DFT results

With HSE06@PBE, we obtain for LiMgF3 (Cmcm) a calculated band gap of 9.6 eV.
Calculations on NaLiTaNbO6 (R3) with DFT-PBEsol yield a calculated band gap of 3.2 eV.